Ge2AsP, sheet by DFT (PBE) => ΔE_mix vs. isostructural 2D GeP and 2D GeAs 3.35 meV atom⁻¹
Ge6As5P, sheet by revPBE => ΔE_mix vs. isostructural 2D GeP and 2D GeAs 1.86 meV atom⁻¹